Calculated properties

[HSEsol] wurtzite GaN [P63mc], defect pair of lithium incorporated on the gallium sublattice and germanium incorporated on the gallium sublattice (LiGa–GeGa), in its lowest form at each charge (remark: its two charges lie on unlike sites or axes; not checked against measurements): trap level E_t − E_v (+/0) = 0.21 eV, pressure coefficient of ε(+1/0) − E_V = -8 meV/GPa, pressure coefficient of E_C − ε(+1/0) = 45 meV/GPa
[optB88-vdW//rev-vdW-DF2] CH3OH* → CH3O* + H* on Ru(0001) precovered with 2.9 CH2CHCH2/nm², 1.02 nm² cell (remark: not checked against measurements): reaction energy at infinite separation of the adsorbed species = -0.61 eV
[RPBE on r2SCAN geometries] bare amorphous HfO2, recoil ejection of Hf from the surface, kick along the outward normal to the Hf atom, which has 5 Hf-O bonds to the surface and lies 1.85 Å below the highest atom, 1.19 nm² cell at 0 K (remark: not checked against measurements; a learned potential made the glass): neutral Hf removal energy at frozen geometry = 21.24 eV
[rev-vdW-DF2] clean RuAl(110) surface, ordered monolayer of the phosphonic acid C4H11O3P (R-PO(OH)2 → RPO3* + H2, R = butyl), 3.19 molecules per nm², 2 per cell (remark: this kind of calculation missed its lab check; r2SCAN+rVV10's magnetism here may be an artefact; such changes were mostly too negative; the molecules pull a cation off the surface, and may etch it): work function change upon coating = -1.40 eV
[harmonic transition-state theory on rev-vdW-DF2] H2O* dissociation into OH* + H* on the Rh(111) surface at an acac coverage of 1.9 nm⁻², 1.57 nm² cell, acac: acetylacetonate (remark: this method missed its lab check on clean surfaces' barriers; any barrier to entering the layer is left out): common logarithm of the reaction probability per surface collision from the gas phase at 300 °C, layer blocking not included = -4.0
[r2SCAN+rVV10] OH-terminated α-cristobalite SiO2(101) with 4.9 single Si-OH groups per nm², band of the Si-O stretch of OH bonded to Si (mixed with the bend of OH bonded to Si; motion of the slab's own bonds; 6 modes per cell) at the reacting site before the step Mo(CO)6 → Mo(CO)5* + CO, 1.6 nm² cell (remark: not checked against measurements): infrared intensity per cell for polarization perpendicular to the surface = 470 km/mol
[HSE06 ΔSCF on r2SCAN geometries] h-BN [P63/mmc], defect pair of silicon incorporated on the boron sublattice and oxygen incorporated on the nitrogen sublattice (SiB–ON), at the measured lattice, charge -2, atom: O with 2 B at 1.35 to 1.52 Å, part of the defect (remark: such values missed their lab check): O 1s BE shift referenced to the oxygen-on-nitrogen defect with charge +1 = -7.17 eV
[r2SCAN] 4H-SiC [P63mc], Mg on Si's site next to Ti on Si's site, 4H polytype, charge -2, on the Si site with 4 C at 1.88 to 1.89 Å (remark: such values missed their lab check): initial-state Si 2p BE shift vs. pristine bulk (one atom at 4.1 Å from the defect center, lower-valued of 2 distinct environments there) = -0.92 eV, initial-state Si 2p core-level shift (CLS, binding-energy scale) from pristine bulk for one atom in the shell 4.1 Å from the defect center, higher in value of the shell's 2 site classes = -0.57 eV, initial-state ΔBE(Si 2p) vs. defect-free crystal (single atom at r = 4.6 Å from defect center) = -0.91 eV
[r2SCAN] Si2N2O [Cmc21], nitrogen on the oxygen site (NO), net spin 1 μB at charge 0 and 0 μB at charge -1 (remark: such values missed their lab check): emission linewidth at 0 K for electron capture by the 0 charge state = 0.64 eV
[HSE06 on r2SCAN geometries] amorphous indium gallium zinc oxide with an atomic ratio of In:Ga:Zn = 1:1:2, O atom (bonded to 1 In and 3 Zn; 2.56 Å from the defect) at an O vacancy with one H 2.1 Å away (charge -1; as H on metal; the missing O was bonded to 1 Ga and 3 Zn; the metals nearest to the vacant site are Ga at 1.5 Å, Zn at 1.7 Å, Zn at 1.8 Å, Zn at 2.0 Å and Zn at 3.3 Å) (remark: such values missed their lab check; a learned potential made the glass; it may ionize in a larger cell; metals trap two of the electrons, and in HSE06 such forms are almost never as stable as charge +1): ¹⁷O QCC (C_Q) = -2.36 MHz
[HSE06] sapphire (Al2O3), defect pair of silicon incorporated on the aluminum sublattice and carbon incorporated on the oxygen sublattice (SiAl–CO), charge 0, spin 1/2, about C1 symmetry, nucleus: Al with 5 O at 1.88 to 2.02 Å and 1 C at 1.92 Å, 1.92 Å from the atom with the most spin (remark: the isotropic part lacks core polarization): ²⁷Al isotropic hyperfine coupling constant = -18.8 MHz, ²⁷Al anisotropic hyperfine constant b (A∥ = a + 2b) = 2.75 MHz
[r2SCAN] rearranged form of amorphous InGaZnO4 with OH, then modified (added HCl: 3.4 per nm²), recoil ejection of ZnCl from the surface, kick along the outward normal to the group ZnCl as a whole, which has 2 Zn-O bonds to the surface and whose Zn lies 1.08 Å below the highest atom, 1.16 nm² cell at 0 K (remark: a learned potential made the glass; on a coarse k-mesh that may miss the band edges): theoretical slab band gap before the recoil = 2.31 eV
[PW6B95-D3(BJ)//ωB97X-D3(BJ)] prereaction complex for gas-phase formation of WO(CH3O)3Cl and HCl from WO(CH3O)2Cl2 and CH3OH by protonolysis, singlet (remark: not checked against measurements): H − H(separated reactants) at 298 K = -51.7 kJ mol⁻¹
[r2SCAN+rVV10] α-In2Se3-structured GaInSe2Te monolayer ordered Se-Ga-Te-In-Se from its bottom face, the polar form is the one with its fourfold metal below, uniform polarization reversal at fixed lattice, starting with the fourfold metal below and sixfold above, s is the path length over all atoms (remark: not checked against measurements; rough, as the gap is nearly or fully closed; the gap closes away from the polar form, so it's sensitive to the k-mesh): ΔE at s = 2.45 Å = 147.0 meV per 5-atom cell, ΔE at s = 2.75 Å = 173.1 meV per 5-atom cell, ΔE at s = 3.14 Å = 225.9 meV per 5-atom cell, ΔE at s = 3.49 Å = 285.9 meV per 5-atom cell, ΔE at s = 3.87 Å = 293.0 meV per 5-atom cell, ΔE at s = 4.23 Å = 291.3 meV per 5-atom cell
[r2SCAN on HSE06 geometries] cubic Y2O3 [Ia-3], Zn on Y's site, charge 0, spin 1/2, on the Y site with 6 O at a mean 2.28 Å, about C1 symmetry, nucleus: Zn with 4 O at 2.00 to 2.21 Å, part of the defect, 2.86 Å from the atom with the most spin (remark: a lower, rearranged state exists; the isotropic part lacks core polarization): ⁶⁷Zn isotropic hyperfine interaction A_iso = -10.9 MHz, b(⁶⁷Zn) (hyperfine convention A∥ = a + 2b) = 0.88 MHz
[HSE06 ΔSCF on r2SCAN geometries] monoclinic ZrO2, defect pair of chlorine incorporated on the oxygen sublattice and carbon incorporated on the oxygen sublattice (ClO–CO), charge +3, on the O site with 3 Zr at 2.05 to 2.16 Å, atom: Zr with 5 O at 2.04 to 2.21 Å, 1 Cl at 2.45 Å and 1 C at 2.52 Å, 2.2 Å from the defect (remark: such values missed their lab check, which had only other elements): Zr 3d binding energy shift with respect to the pristine bulk = 0.18 eV